First-principles data

Compound & Symmetry & Case & Theory & Remark & Result \\
\hline
amorphous oxide of Ga and Zn in the atomic ratio 5:1 & - & Ga atom (bonded to 4 O; 2.91 Å from the defect) at an O vacancy (charge +2; the missing O was bonded to 3 Ga; nearest metals Ga at 1.8 Å, Ga at 2.4 Å, Ga at 2.6 Å, Ga at 2.9 Å and Ga at 3.3 Å) & HSE06 on r2SCAN geometries & such values missed their lab check; a learned potential made the glass; includes a lasting rearrangement of the glass & quadrupole coupling C_Q of ⁷¹Ga 26.4 MHz \\
α-BeO & - & Ptᵢ & DD-RSH-CAM & a further charge may be stable; a lower state may be missing; this method missed its lab check & highest stable charge 4 e; lowest stable charge -4 e \\
gas-phase dissociative ionization e⁻ + NiMe2(tmeda) → NiMe(tmeda)⁺ + CH3 + 2 e⁻ & - & tmeda: tetramethylethylenediamine & r2SCAN-D4//ωB97X-D3(BJ) & not checked against measurements & thermochemical threshold energy at 0 K 7.30 eV \\
hexagonal BN & - & nearest-neighbor Si(B)–Be(B) pair, at the measured lattice, charge 0, atom: N with 1 B at 1.40 Å, 1 Be at 1.56 Å and 1 Si at 1.62 Å, 1.6 Å from the defect & r²SCAN & - & Bader charge of N (ground state) -2.28 e; change in the Bader charge of N (from the perfect crystal) -0.06 e \\
Si-C bond cleavage of the Si(OH)₃-C₂H₅ cluster by the HF₂⁻ anion in aqueous solution (pristine or plasma-exposed low-k film model) & - & 3 added explicit waters, c(etchant) = 1 mol/L, along the associative path & ωB97M-V/SMD//B3LYP-D4 & this method missed its lab check & electronic energy of the reactant complex relative to the separated reactants -62.7 kJ/mol; electronic energy of the first transition state relative to the separated reactants (Si-F forms) 1.5 kJ/mol; electronic energy of the intermediate relative to the separated reactants (adduct) -22.2 kJ/mol; electronic energy of the second transition state relative to the separated reactants (Si-C breaks and H transfer) 93.5 kJ/mol; electronic energy of the product complex relative to the separated reactants -159.2 kJ/mol \\
NbN & P-6m2 & Ga migration by the vacancy mechanism, on Nb's site, paired with a vacancy of Nb & r²SCAN & - & Bader charge of Ga (at the transition state) 1.10 e; magnetic moment of Ga (at the transition state) 0.01 μB; relaxation volume (at the transition state) -1.4 Å³; shortest Ga-N distance (at the transition state) 2.17 Å; shortest Ga-Nb distance (at the transition state) 2.66 Å \\
Mo atom dissolved interstitially in amorphous TeO₂ & - & charge state +3, E_F at midgap, averaged over the lowest-energy site of each cell & HSE06 on r2SCAN geometries & not checked against measurements; a learned potential made the glass & solution energy (against a free Mo atom) -6.66 eV \\
reaction MoO2Br2* + Si* → MoO2Br* + SiBr* on Si-terminated Mo3Si(110) precovered with 11.8 O per nm² & - & simulation cell of 1.35 nm² in the surface plane & harmonic transition-state theory on RPBE//rev-vdW-DF2 & the surface itself rearranges; the layer rearranges into a higher form than its reference, and a lower one may exist; the layer has a lower arrangement that the search missed; the barrier may be too low, as DFT didn't follow the whole path; DFT didn't follow the whole path & log10 of the forward rate constant in s⁻¹ (200 °C, per site at unit coverages) -2.5; log10 of the forward rate constant in s⁻¹ (300 °C, per site at unit coverages) 0.3; log10 of the forward rate constant in s⁻¹ (400 °C, per site at unit coverages) 2.2 \\
the transition state of the gas-phase protolysis MoCp2Cl2 + HCl → MoCpCl3 + CpH & - & singlet path & ωB97X-D3(BJ) & spin-contaminated & magnitude of the imaginary frequency 875 cm-1; total Hirshfeld charge on the first reactant's atoms -0.02 e; magnitude of the net spin population on the first reactant's atoms 0.01 \\
Al(CH₂CHCH₂)(C₂H₅)₂* → Al(CH₂CHCH₂)(C₂H₅)* + C₂H₅* on Al-terminated NiAl(100) & - & - & rev-vdW-DF2 & this method missed its lab check & activation barrier from the adsorbed reactant 0.53 eV; energy of the transition state relative to the gas-phase reactant -2.25 eV \\
Ti-for-N substitution at one site 2.1 Å below the TiN(100) surface & - & structural relaxation displaces titanium from the site & BEEF-vdW on rescaled rev-vdW-DF2 geometries & the same calculation in rev-vdW-DF2 missed its lab check on pure metals; metastable, as a structure with a displaced host atom lies over 1 eV lower; reference state: run without spin, though it may be magnetic & segregation energy (from the like site 4.3 Å deep, negative if this site is favored) 0.34 eV \\
baddeleyite (ZrO₂) & - & Niᵢ, [defect] = 1×10²⁰ cm⁻³, q = +2, ignoring scattering from mobile carriers & PBEsol (partly with r2SCAN force constants) + T-matrix and Boltzmann transport & the same calculation in r2SCAN missed its lab check on dopants that give free carriers; the defect's scattering is probably a little low; the host's anharmonic force constants fit less well than usual & mean phonon-defect scattering rate from the force-constant change alone (1.5 THz) 2.9 ns⁻¹; mean phonon-defect scattering rate from the force-constant change alone (2 THz) 6.6 ns⁻¹; mean phonon-defect scattering rate from the force-constant change alone (3 THz) 25 ns⁻¹; mean phonon-defect scattering rate from the force-constant change alone (4 THz) 78 ns⁻¹; mean phonon-defect scattering rate from the force-constant change alone (6 THz) 110 ns⁻¹; mean phonon-defect scattering rate from the force-constant change alone (8 THz) 150 ns⁻¹ \\
corundum (Al₂O₃) & - & nearest-neighbor Ga(Al)–C(O) pair, q = 0, point group C1 & PBEsol at r2SCAN's lattice & - & bond length C-Ga (at the defect) 1.887 Å \\
O vacancy with added H and F near the interface of monoclinic HfO2(001) on amorphous SiO2 & - & distance to interface 1 = 0.7 Å, in m-HfO₂ & r²SCAN & one site in one model; this method missed its lab check & O-H bond length (charge state +2) 0.962 Å; harmonic O-H stretch wavenumber (charge state +2) 3810 cm-1; anharmonic O-H stretch wavenumber (charge state +2) 3643 cm-1; harmonic O-D stretch wavenumber (charge state +2) 2774 cm-1; anharmonic O-D stretch wavenumber (charge state +2) 2684 cm-1 \\
reaction of adsorbed Al(C₂H₅)₃I with adsorbed ZrI₃ to adsorbed Al(C₂H₅)₂I and adsorbed Zr(C₂H₅)I₃ on Al-terminated D0₂₃-ZrAl₃(110) & - & - & harmonic transition-state theory on optB88-vdW//rev-vdW-DF2 & the same calculation in rev-vdW-DF2 missed its lab check on barriers; a reactant or product has no intact minimum & log10 of the forward rate constant in s⁻¹ (200 °C, per site at unit coverages) 5.6; log10 of the forward rate constant in s⁻¹ (300 °C, per site at unit coverages) 6.6; log10 of the forward rate constant in s⁻¹ (400 °C, per site at unit coverages) 7.3 \\
zinc-blende GaP & F-43m & nearest-neighbor O(P)–N(P) pair, charge 0, Cs symmetry, local vibrational mode: the 2nd highest of 5 & PBEsol at r2SCAN's lattice & - & harmonic wavenumber (64-site cell, one k-point) 467 cm-1 \\
oxygen interstitial near the heterointerface of an amorphous Al₂O₃ film on amorphous In₃GaZn₂O₈ & - & 2.7 Å into the amorphous In3GaZn2O8 from interface 1, bonded to 1 In + 1 O + 1 Zn at charge +1, bonded to 2 Ga + 1 In at charge -2 & HSE06 & one site in one model; one charge is only metastable; the glass itself may hold the carrier; the defect moves or rebonds away from this site; not converged with the cell's size; this method missed its lab check; includes rebonding & mass-weighted displacement ΔQ between the charge states (0/-1) 22.6 amu^½ Å \\
monoclinic HfO₂ & P2₁/c & Os(Hf), charge -1, spin 1/2, about C1 symmetry, nucleus: O with 1 Os at 2.01 Å and 2 Hf at 2.01 to 2.12 Å, 2.01 Å from the atom with the most spin & r2SCAN on HSE06 geometries & - & quadrupole coupling eQVzz/h of ¹⁷O -3.34 MHz; net spin on the atom (in its Voronoi cell) 0.043 electrons \\
pyridine adsorbed on β-Si3N4(0001) with 6.0 Cl and 6.0 NH per nm² & - & molecularly adsorbed at 0.67 per nm² & ωB97M-V//r2SCAN+rVV10 & not checked against measurements & adsorption energy (negative if bound) -0.38 eV \\
CoAl & Pm-3m & under (123)[11-1] shear, all other stress components relaxed & PBEsol & the same calculation in r2SCAN missed its lab check & ideal shear strength (first peak of the true stress) 17.2 GPa \\
reaction Ni(EtCp)2* → Ni(cyclo[C(CHCH3)CHCHCHCH])(EtCp)* + H* on Ni/Si-terminated NiSi(111) precovered with 2.6 H per nm² & - & simulation cell of 1.54 nm² in the surface plane & harmonic transition-state theory on optB88-vdW//rev-vdW-DF2 & the same calculation in rev-vdW-DF2 missed its lab check on clean surfaces' barriers; may be too fast, as any rise to the separated fragments isn't counted & log10 of the forward rate constant in s⁻¹ (200 °C) 5.0; log10 of the forward rate constant in s⁻¹ (300 °C) 6.5; log10 of the forward rate constant in s⁻¹ (400 °C) 7.6 \\
α-cristobalite SiO₂(101) at a hydroxyl coverage of 4.9 nm⁻² (one OH per silanol Si) & - & reaction O-SiH2(SiH3)* + NH3 → O-SiH2(NH2)* + SiH4 (co-reactant's ligand exchange; following O-H* + Si3H8 → O-SiH2(SiH3)* + SiH4; the grafted Si is bonded to one O of the surface), periodic cell with a 1.63 nm² cross section & transition-state theory on HSE06-D3(BJ)//r2SCAN+rVV10 with a CCSD(T) cluster correction & r2SCAN+rVV10 missed its lab check on barriers; a higher saddle may lie on the way & log10 of the rate constant of crossing the barrier in s⁻¹ (from the adsorbed state, 300 °C) -3.4; log10 of the rate constant of crossing the barrier in s⁻¹ (from the adsorbed state, 400 °C) -1.1 \\
W-for-Ni substitution at the Σ5 (210)[001] STGB of fluorite NiSi₂ & - & 1 solute atom per 1.30 nm² & RPBE & not checked against measurements; the cut leaves faces that lie above the crystal's plain ones & Rice-Wang change in the work of separation per solute atom (negative if embrittling) (solute at its most stable site on either fracture surface) 0.45 eV \\
initially unpassivated iridium (100) surface with oxygen adsorbed to an areal density of 20.4 atoms/nm² & - & removal of one surface atom as IrO2(g), lateral cell area of 1.18 nm² & r2SCAN+rVV10 & not checked against measurements; a rebuilt layer, which a real surface needn't reach; an upper bound; its electronic state is in doubt; r2SCAN+rVV10's magnetism here may be an artefact; this coverage is unstable against its neighbours, or a lower structure was missed & removal energy (at the easiest site found, with any ligands taken from the surface) 5.74 eV \\
amorphous In-Zn oxide (In:Zn = 1:3) & - & O atom (neighbours Zn at 1.95 Å (which has 4 O), Zn at 1.97 Å (4 O), Zn at 1.97 Å (4 O), Zn at 2.05 Å (6 O); 3.33 Å from the defect) at interstitial H (charge -1; as H on metal; nearest metals Zn at 1.6 Å, Zn at 1.9 Å, In at 2.2 Å, Zn at 3.0 Å and Zn at 3.1 Å) & HSE06 ΔSCF on r2SCAN geometries & not checked against measurements; a learned potential made the glass; usually not the lowest form at this charge; without the cell's charged background, about 0.2 eV higher per unit of positive charge & core-level O 1s binding-energy shift (relative to its element's mean in the defect-free film) -0.46 eV \\
H-terminated Ge(100)-(2×1) (one H per dimer atom) & - & Cl atom (in Cl3Si; bonded to Si; one of 3 alike) of the adsorbed product of the step Ge-H* + SiCl4 → Ge-SiCl3* + HCl, coverage = 0.78/nm2 & r2SCAN on r2SCAN+rVV10 geometries & the product may have lower forms & Bader charge of Cl (ground state) -0.75 e; Bader charge of Cl (with the core hole, counting its charge) -0.02 e; adsorbate's gain of Bader electrons with the core hole (which overstates the charge transfer) 0.33 \\
pristine Pt(111) & - & Cl atom (bonded to 3 Pt of the surface) of reacted Si2Cl6 (split into Cl3Si (on Pt), Cl2Si (on Pt) and Cl (on Pt)), coverage = 0.94/nm2 & r2SCAN ΔSCF on r2SCAN+rVV10 geometries & not checked against measurements; other products may be lower & core-level Cl 2p3/2 binding-energy shift (relative to Cl bonded to Si in gaseous Si2Cl6, after adding the adsorbate-free surface's work function) -2.36 eV; initial-state part of the Cl 2p3/2 shift (relative to Cl bonded to Si in gaseous Si2Cl6, after adding the adsorbate-free surface's work function) 1.19 eV; final-state (screening) part of the Cl 2p3/2 shift (relative to Cl bonded to Si in gaseous Si2Cl6, after adding the adsorbate-free surface's work function) -3.55 eV \\
amorphous oxide of In and Zn in the atomic ratio 1:2 & - & In atom (bonded to 6 O; 3.30 Å from the defect) at interstitial H (charge -1; as H on metal; nearest metals Zn at 1.6 Å, Zn at 1.7 Å, Zn at 3.2 Å, Zn at 3.2 Å and Zn at 3.2 Å) & r²SCAN & not checked against measurements; a learned potential made the glass; usually not the lowest form at this charge; without the cell's charged background, about 0.2 eV higher per unit of positive charge; with the core hole its sign may differ & initial-state In 1s binding-energy shift (relative to its element's mean in the defect-free film) -0.28 eV; initial-state In 1s binding-energy shift (relative to the same atom without the defect) -0.18 eV \\
3C-SiC & F-43m & Mg(Si), 3C polytype, charge 0, spin 1, about C3v symmetry, nucleus: Si with 4 C at 1.84 to 1.89 Å, 1.84 Å from the atom with the most spin, mean of 3 alike & HSE06 & the isotropic part lacks core polarization & principal ²⁹Si hyperfine value (smallest in size) 11.5 MHz; principal ²⁹Si hyperfine value (middle in size) 11.6 MHz; principal ²⁹Si hyperfine value (largest in size) 12.1 MHz \\
N-covered CoSi₂(111), Si-Co-Si trilayer terminated (8.2 N per nm², starting from the bare surface) & - & lateral cell area of 1.10 nm² & r2SCAN+rVV10 & a rebuilt layer, which a real surface needn't reach; from a provisional projection & mean ICOHP of the intact back bonds to Co before the modification (lifted surface Si bonded to 1 N of the added atoms) -1.73 eV; mean ICOHP of the intact back bonds to Co after the modification (lifted surface Si bonded to 1 N of the added atoms) -0.71 eV \\
interstitial O near the interface of amorphous ZrO2 on amorphous Al2O3 & - & 1.5 Å into the amorphous Al2O3 from interface 1, bonded to 1 Al + 3 Zr at charge +2, bonded to 3 Al + 1 Zr at charge -2 & r²SCAN & one site in one model; a metastable level in HSE06; the glass itself may hold the carrier; the defect moves or rebonds away from this site; its depth differs with its charge; the same calculation in HSE06 missed its lab check & transition level above valence band of amorphous ZrO2 (+2/+1) 0.70 eV \\
clean AlN(10-10) & - & reaction N2H4(g) → N2H3* + H* (dissociative adsorption; N2H3 goes to the Al atom and H to the N atom) at two top atoms that face each other across a trough (bare Al and bare N), 1.23 nm² cell & r2SCAN+rVV10 & - & zero-point correction to the activation barrier (from the adsorbed state) -0.11 eV; zero-point correction to the transition-state energy (relative to the separated reactants) -0.04 eV; zero-point correction to the adsorption energy before reaction 0.07 eV; zero-point correction to the reaction energy (from the separated reactants to the product) 0.05 eV \\